Task: estimate the r2SCAN+rVV10 result for an In atom (in C2H6In; bonded to 2 C, and to 2 O of the surface) of the adsorbed product of the step O-H* + InMe3 → O-InMe2* + CH4 on (2×1)-reconstructed Ge(100) surface with one Ge–OH and one Ge–H per dimer, all Ge–OH on the same side of the row (coverage 0.78 per nm²) (remark: the product may have lower forms).
Answer: smallest bond length d(In–C) 2.14 Å, longest In–C bond 2.15 Å, shortest In–O bond length to the surface 2.09 Å, maximum In–O bond distance to the substrate 2.37 Å and vertical offset Δz from the highest non-H atom of the pre-adsorption surface 1.3 Å